Calculated properties

Formula & Case & Theory & Remark & Result \\
\hline
subsurface interstitial B under the Al-terminated γ-TiAl(110) surface & indices of the four-atom cell, 1.5 B atoms/nm², most stable site 2.15 to 5 Å deep & rev-vdW-DF2 & - & greatest distance moved by a host atom 0.18 Å; host strain energy E$_{strain}$ 0.38 eV \\
F(ads) on the (Al,Ru)-terminated (110) face of RuAl & least strongly bound atom of the F adlayer (5.3 nm⁻², 4 per cell), lowest-energy site, other adatoms remaining on the surface & rev-vdW-DF2 & - & largest atomic displacement in the host lattice caused by all the cell's fluorine atoms together 0.22 Å; E$_{strain}$ of the host lattice (whole cell, due to all F atoms) 0.70 eV \\
interstitial hydrogen impurity just beneath the (10$\bar{1}$1) face of ruthenium & H in its lowest-energy position at depths up to 2.15 Å, 1.5 atoms nm⁻² & rev-vdW-DF2 & - & greatest distance moved by a host atom 0.05 Å; host strain energy E$_{strain}$ 0.11 eV \\
fluorine interstitial in the subsurface region of NiAl(100) (Al-terminated) & weakest-bound F at 4.5 atoms/nm² (3/cell), most stable site at 2.15–4.3 Å depth, others still adsorbed & rev-vdW-DF2 & - & largest atomic displacement in the host lattice caused by all the cell's fluorine atoms together 0.54 Å; E$_{strain}$ of the host lattice (whole cell, due to all F atoms) 2.06 eV \\
transition-state structure for B diffusing into the Ir(100) slab & B areal density 1.7 nm⁻², path endpoints: lowest-energy subsurface sites ≤ 2.15 Å and 2.15–4.3 Å deep & rev-vdW-DF2 & the real surface reconstructs, unlike this one; the saddle leads to a state with a displaced host atom & greatest distance moved by a host atom 1.84 Å; host strain energy E$_{strain}$ 4.42 eV \\
the transition state for diffusion of H into the ferromagnetic Ni(111) surface & the most weakly bound atom of an adsorbed layer of 10.5 H atoms/nm² (5 per cell), with the others left on the surface, between its most stable site up to 2.15 Å deep and that 2.15 to 4.3 Å deep & rev-vdW-DF2 & - & largest atomic displacement in the host lattice caused by all the cell's hydrogen atoms together 0.12 Å; E$_{strain}$ of the host lattice (whole cell, due to all H atoms) 0.31 eV \\
atomic F adsorbate on the Sc-terminated ScSi (010) facet & with c < a < b, 1.7 fluorine atoms per square nanometre, most stable binding site & rev-vdW-DF2 & - & greatest distance moved by a host atom 0.30 Å; host strain energy E$_{strain}$ 0.56 eV \\
the transition state for diffusion of F into the Si-terminated hexagonal MoSi2(10-11) surface & the most weakly bound atom of an adsorbed layer of 9.8 F atoms/nm² (7 per cell), with the others left on the surface, between its most stable site on the surface and that up to 2.15 Å deep & rev-vdW-DF2 & a whole plane shifted sideways, so it may depend on the slab's size; the saddle leads to a state with another adatom moved & largest atomic displacement in the host lattice caused by all the cell's fluorine atoms together 1.49 Å; E$_{strain}$ of the host lattice (whole cell, due to all F atoms) 4.46 eV \\